amorphous HfO$_2$ surface with an OH density of 6.7 nm⁻², reaction CH3O3S* + H* → MeSO3H at a full inhibitor layer of methanesulfonic acid (bound by MeSO3H + OH* → CH3SO3* + H2O; 4.2 per nm²), 1.19 nm² supercell | transition-state theory on ωB97M-V//r2SCAN+rVV10 (remark: r2SCAN+rVV10 missed its lab check on layers' densities and losses; a higher saddle may lie on the way; one patch of a glass that a learned potential made; the loss may only thin the layer) | log10 of the net rate per site in s⁻¹ at 150 °C, for this reaction in the absence of competing ones -10.2 | log10 of the net rate per site in s⁻¹ at 250 °C, for this reaction in the absence of competing ones -4.7 | log10 of the net rate per site in s⁻¹ at 350 °C, for this reaction in the absence of competing ones -1.0 | log10 of the net rate per site in s⁻¹ at 450 °C, for this reaction in the absence of competing ones 1.7
methylated a-SiO$_2$ slab modeling SiOCH, bearing 2.8 Si-CH$_3$ groups and 1.4 OH groups per nm², reaction O-H* + CoCp2 → O-Co(C5H5)* + CpH (CoCp2 = bis(cyclopentadienyl)cobalt) at a full inhibitor layer of (dimethylamino)trimethylsilane (bound by SiMe3(NMe2) + H* → SiC3H9* + C2H7N; 0.7 per nm²), cell footprint 1.45 nm², gas pressure set to 10 Pa | transition-state theory on r2SCAN+rVV10 (remark: not checked against measurements; one patch of a glass that a learned potential made; the slab may have a lower form; with estimated vibrations) | log10 of the net rate per site in s⁻¹ at 150 °C, for this reaction in the absence of competing ones -13.4 | log10 of the net rate per site in s⁻¹ at 250 °C, for this reaction in the absence of competing ones -10.8 | log10 of the net rate per site in s⁻¹ at 350 °C, for this reaction in the absence of competing ones -9.1
bare TiN(100), reaction Ru(tmm)(CO)3 → Ru(tmm)(CO)2* + CO* (Ru(tmm)(CO)3 = tricarbonyl(trimethylenemethane)ruthenium) at a full inhibitor layer of benzenethiol (bound by PhSH → C6H5S* + ½ H2; 2.8 per nm²), 1.78 nm² cell, gas at 10 Pa | transition-state theory on optB88-vdW//r2SCAN+rVV10 (remark: not checked against measurements; a higher saddle may lie on the way; from a constrained structure, not a true saddle; its electronic state is in doubt; other bonds change too; the product can fall back, so it assumes a further step that takes 1 s; with estimated vibrations) | log10 of the net rate per site in s⁻¹ at 150 °C, for this reaction in the absence of competing ones -13.4 | log10 of the net rate per site in s⁻¹ at 250 °C, for this reaction in the absence of competing ones -13.4 | log10 of the net rate per site in s⁻¹ at 350 °C, for this reaction in the absence of competing ones -13.4
Si(100)-2×1:H, with a single H on every dimer atom, reaction Si-H* + Ru(EtCp)2 → Si-Ru(EtCp)* + EtCpH (Ru(EtCp)2 = bis(ethylcyclopentadienyl)ruthenium) at a full inhibitor layer of butylphosphonic acid (bound by BuPO3H2 + H* → PC4H10O3* + H2; 5.1 per nm²), cell footprint 1.18 nm², gas pressure set to 10 Pa | transition-state theory on optB88-vdW//r2SCAN+rVV10 (remark: not checked against measurements; a surface atom is drawn up, over an unknown barrier; from a constrained structure, not a true saddle; its electronic state is in doubt; other bonds change too; the final products' energy is unknown; with estimated vibrations) | log10 of the net rate per site in s⁻¹ at 150 °C, for this reaction in the absence of competing ones -63.4 | log10 of the net rate per site in s⁻¹ at 250 °C, for this reaction in the absence of competing ones -51.9 | log10 of the net rate per site in s⁻¹ at 350 °C, for this reaction in the absence of competing ones -44.0
Mo(110) (clean surface), reaction Ru(tmm)(CO)3 → C7H5O3Ru* + H* (by C-H scission; Ru(tmm)(CO)3 = tricarbonyl(trimethylenemethane)ruthenium) at a full inhibitor layer of 3-hexyne (bound by hexyne → C6H9* + ½ H2; 3.3 per nm²), cell footprint 1.54 nm², gas pressure set to 10 Pa | transition-state theory on optB88-vdW//r2SCAN+rVV10 (remark: not checked against measurements; assumes that the H is carried off; with estimated vibrations) | log10 of the net rate per site in s⁻¹ at 150 °C, for this reaction in the absence of competing ones -24.6 | log10 of the net rate per site in s⁻¹ at 250 °C, for this reaction in the absence of competing ones -20.5 | log10 of the net rate per site in s⁻¹ at 350 °C, for this reaction in the absence of competing ones -17.6
a-Si$_3$N$_4$ with 4.3 NH$_2$/nm² and 4.3 NH/nm², reaction N-H* + WCl5 → N-WCl4* + HCl at a full inhibitor layer of acetic acid (bound by AcOH + NH2* → C2H3O2* + NH3; 4.3 per nm²), cell footprint 1.16 nm², gas pressure set to 10 Pa | transition-state theory on optB88-vdW//r2SCAN+rVV10 (remark: not checked against measurements; its edge-sharing tetrahedra may be unusually reactive; one patch of a glass that a learned potential made; the slab has a lower form; with estimated vibrations) | log10 of the net rate per site in s⁻¹ at 250 °C, for this reaction in the absence of competing ones -8.4 | log10 of the net rate per site in s⁻¹ at 400 °C, for this reaction in the absence of competing ones -7.0 | log10 of the net rate per site in s⁻¹ at 550 °C, for this reaction in the absence of competing ones -6.1
W(110) (clean surface), reaction Si2Cl6 → Si(SiCl3)Cl2* + Cl* at a full inhibitor layer of (dimethylamino)trimethylsilane (bound by SiMe3(NMe2) → SiC5H14N* + ½ H2; 2.0 per nm²), less one molecule per cell,, cell footprint 1.48 nm², gas pressure set to 10 Pa | transition-state theory on r2SCAN+rVV10 (remark: not checked against measurements; an unconfirmed saddle; other bonds change too; with estimated vibrations) | log10 of the net rate per site in s⁻¹ at 250 °C, for this reaction in the absence of competing ones 4.1 | log10 of the net rate per site in s⁻¹ at 400 °C, for this reaction in the absence of competing ones 4.1 | log10 of the net rate per site in s⁻¹ at 550 °C, for this reaction in the absence of competing ones 4.0
Ru(0001) (clean surface), reaction RuO4 → RuO3* + O* at a full inhibitor layer of butylamine (bound by BuNH2 → C4H10N* + ½ H2; 2.5 per nm²), cell footprint 1.57 nm², gas pressure set to 10 Pa | transition-state theory on rev-vdW-DF2//r2SCAN+rVV10 (remark: not checked against measurements; from a constrained structure, not a true saddle; its electronic state is in doubt; the product can fall back, so it assumes a further step that takes 1 s; with estimated vibrations) | log10 of the net rate per site in s⁻¹ at 150 °C, for this reaction in the absence of competing ones -2.3 | log10 of the net rate per site in s⁻¹ at 250 °C, for this reaction in the absence of competing ones -1.8 | log10 of the net rate per site in s⁻¹ at 350 °C, for this reaction in the absence of competing ones -1.4
amorphous WO3 with 4.1 OH per nm² (a model of tungsten's native oxide), carrying the product of O-H* + Ru(EtCp)2 → O-Ru(EtCp)* + EtCpH, reaction Ru(EtCp)* + H2 → RuH(EtCp)* + H* (with that H on an atom that held the fragment), cell footprint 1.46 nm², gas pressure set to 10 Pa | transition-state theory on r2SCAN+rVV10 (remark: not checked against measurements; may be too low, as electrons probably enter the slab's coarsely sampled conduction band; one patch of a glass that a learned potential made; the product can fall back, so it assumes a further step that takes 1 s) | log10 of the net rate per site in s⁻¹ at 150 °C, for this reaction in the absence of competing ones -14.5 | log10 of the net rate per site in s⁻¹ at 250 °C, for this reaction in the absence of competing ones -13.8 | log10 of the net rate per site in s⁻¹ at 350 °C, for this reaction in the absence of competing ones -13.2 | log10 of the net rate per site in s⁻¹ at 450 °C, for this reaction in the absence of competing ones -12.9
amorphous Al2O3 with 7.2 OH per nm², reaction FC6H4NH2 → C6H5FN* + H* (by N-H scission), 1.11 nm² cell, gas at 10 Pa | transition-state theory on optB88-vdW//r2SCAN+rVV10 (remark: r2SCAN+rVV10 missed its lab check on sticking probabilities; one patch of a glass that a learned potential made; the product can fall back, so it assumes a further step that takes 1 s; the slab has a lower form; with estimated vibrations) | log10 of the net rate per site in s⁻¹ at 150 °C, for this reaction in the absence of competing ones -9.6 | log10 of the net rate per site in s⁻¹ at 250 °C, for this reaction in the absence of competing ones -8.7 | log10 of the net rate per site in s⁻¹ at 350 °C, for this reaction in the absence of competing ones -9.7 | log10 of the net rate per site in s⁻¹ at 450 °C, for this reaction in the absence of competing ones -10.4
Cu(111) (clean surface), reaction HfI4 → HfI3* + I* at a full inhibitor layer of 3-hexyne (bound by hexyne → C6H9* + ½ H2; 2.7 per nm²), cell footprint 1.48 nm², gas pressure set to 10 Pa | transition-state theory on r2SCAN+rVV10 (remark: not checked against measurements; the inhibitors move aside, over an unknown barrier; the product can fall back, so it assumes a further step that takes 1 s; with estimated vibrations) | log10 of the net rate per site in s⁻¹ at 150 °C, for this reaction in the absence of competing ones -0.9 | log10 of the net rate per site in s⁻¹ at 250 °C, for this reaction in the absence of competing ones -2.2 | log10 of the net rate per site in s⁻¹ at 350 °C, for this reaction in the absence of competing ones -4.0
Cu2O(100) with 5.6 bridging OH per nm² (a model of copper's native oxide), reaction CoCp2 → C10H9Co* + H* (by C-H scission; CoCp2 = bis(cyclopentadienyl)cobalt), 1.43 nm² cell, gas at 10 Pa | transition-state theory on HSE06-D3(BJ)//r2SCAN+rVV10 (remark: r2SCAN+rVV10 missed its lab check on sticking probabilities; a by-product's leaving isn't counted; a higher saddle may lie on the way; the product can fall back, so it assumes a further step that takes 1 s; with estimated vibrations) | log10 of the net rate per site in s⁻¹ at 150 °C, for this reaction in the absence of competing ones -8.3 | log10 of the net rate per site in s⁻¹ at 250 °C, for this reaction in the absence of competing ones -6.9 | log10 of the net rate per site in s⁻¹ at 350 °C, for this reaction in the absence of competing ones -7.0 | log10 of the net rate per site in s⁻¹ at 450 °C, for this reaction in the absence of competing ones -7.9
Co(0001) (clean surface), reaction [C6H5N]H* + MoO2Cl2 → [C6H5N]MoOCl2(OH)* at a full inhibitor layer of aniline (bound by aniline → C6H6N* + ½ H2; 2.0 per nm²), less one molecule per cell,, cell footprint 1.47 nm², gas pressure set to 10 Pa | transition-state theory on r2SCAN+rVV10 (remark: not checked against measurements; a higher saddle may lie on the way; an upper limit; other bonds change too; with estimated vibrations) | log10 of the net rate per site in s⁻¹ at 250 °C, for this reaction in the absence of competing ones 4.2 | log10 of the net rate per site in s⁻¹ at 400 °C, for this reaction in the absence of competing ones 4.2 | log10 of the net rate per site in s⁻¹ at 550 °C, for this reaction in the absence of competing ones 4.1
hydroxylated monoclinic ZrO$_2$($\bar{1}$11) facet bearing 4.5 bridging OH groups per square nanometer, reaction O-H* + Hf(NEtMe)4 → O-Hf(NEtMe)3* + HNEtMe (Hf(NEtMe)4 = tetrakis(ethylmethylamido)hafnium), cell footprint 1.33 nm², gas pressure set to 10 Pa | transition-state theory on rev-vdW-DF2//r2SCAN+rVV10 (remark: this method missed its lab check on sticking probabilities; includes a rearrangement of the surface; with estimated vibrations) | log10 of the net rate per site in s⁻¹ at 150 °C, for this reaction in the absence of competing ones 4.1 | log10 of the net rate per site in s⁻¹ at 250 °C, for this reaction in the absence of competing ones 4.0 | log10 of the net rate per site in s⁻¹ at 350 °C, for this reaction in the absence of competing ones 3.5 | log10 of the net rate per site in s⁻¹ at 450 °C, for this reaction in the absence of competing ones 2.3
amorphous Ta$_2$O$_5$ surface with an OH density of 4.7 nm⁻², reaction C5H7O2* + H2 → Hacac + H* at a full inhibitor layer of acetylacetone (enol) (bound by Hacac + OH* → C5H7O2* + H2O; 3.1 per nm²), cell footprint 1.27 nm², gas pressure set to 10 Pa | transition-state theory on HSE06-D3(BJ)//r2SCAN+rVV10 (remark: r2SCAN+rVV10 missed its lab check on layers' densities and losses; one patch of a glass that a learned potential made; the loss may only thin the layer; the slab has a lower form) | log10 of the net rate per site in s⁻¹ at 150 °C, for this reaction in the absence of competing ones -15.2 | log10 of the net rate per site in s⁻¹ at 250 °C, for this reaction in the absence of competing ones -10.6 | log10 of the net rate per site in s⁻¹ at 350 °C, for this reaction in the absence of competing ones -7.5 | log10 of the net rate per site in s⁻¹ at 450 °C, for this reaction in the absence of competing ones -5.3
amorphous MoO$_3$ with 4.1 OH/nm² (model of the native oxide on Mo), reaction C6H6N* + H2O → aniline + OH* at a full inhibitor layer of aniline (bound by aniline + OH* → C6H6N* + H2O; 2.7 per nm²), cell footprint 1.46 nm², gas pressure set to 10 Pa | transition-state theory on r2SCAN+rVV10 (remark: this method missed its lab check on layers' densities and losses; from a constrained structure, not a true saddle; one patch of a glass that a learned potential made; with estimated vibrations) | log10 of the net rate per site in s⁻¹ at 150 °C, for this reaction in the absence of competing ones 0.8 | log10 of the net rate per site in s⁻¹ at 250 °C, for this reaction in the absence of competing ones 1.3 | log10 of the net rate per site in s⁻¹ at 350 °C, for this reaction in the absence of competing ones 1.6 | log10 of the net rate per site in s⁻¹ at 450 °C, for this reaction in the absence of competing ones 1.9